Simulation summary

- monoclinic NiF4 (C2/m): r2SCAN+U+rVV10 shifted to the HSE06 gap long-wavelength refractive index 1.48, optical dielectric constant 2.19, RI at 589 nm 1.49, birefringence in the long-wavelength limit 0.190, double refraction for 589 nm light 0.200, Abbe number 60
- monoclinic Na4GaBr5 (C2/m): r2SCAN+SOC VB spin splitting 0.00 meV, valence-band spin-splitting coefficient α 0.00 eV Å, conduction-electron spin splitting 0.00 meV, conduction-band spin-splitting constant α 0.00 eV Å
- orthorhombic MnNi5Pt6 (Cmmm): DFT (r2SCAN) electric field gradient V_zz at Mn -1.56 ×10²¹ V/m², Mn-site field-gradient asymmetry parameter 0.26, Mn quadrupolar coupling magnitude 12.5 MHz, highest Mn NQR frequency 3.69 MHz
- tetragonal Ta4MoAs4 (I4/m): DFT (r2SCAN) second-order elastic constant C11 224 GPa, second-order elastic constant C12 128 GPa, second-order elastic constant C13 76.4 GPa, second-order elastic constant C33 242 GPa, second-order elastic constant C44 95.5 GPa, second-order elastic constant C66 98.4 GPa